Computed values

| Compound | Case | Functional | Remark | C_Q(¹⁷O) [MHz] |
|---|---|---|---|---|
| amorphous InGaZnO4 of low density (4.75 g/cm³) | O atom (bonded to 1 In, 1 Ga and 1 Zn at 1.82 to 2.15 Å), defect-free, quenched sample 6 | r²SCAN with semicore states | such values missed their lab check; a learned potential made the glass | 3.88 |